When a Ga atom (bonded to 4 O; 3.68 Å from the defect) at an O vacancy holding one H (charge +1; as H on metal; the missing O was bonded to 2 In and 1 Ga; nearest metals Ga at 1.5 Å, In at 2.2 Å, In at 2.7 Å, Ga at 3.5 Å and Ga at 3.6 Å) in amorphous InGaZnO4 (cooled at 270 K/ps) is calculated with r²SCAN (remark: such values missed their lab check; a learned potential made the glass; the sign means little, as η is near 1), the quadrupole coupling C_Q of ⁷¹Ga is -14.6 MHz and the field-gradient asymmetry η is 0.98.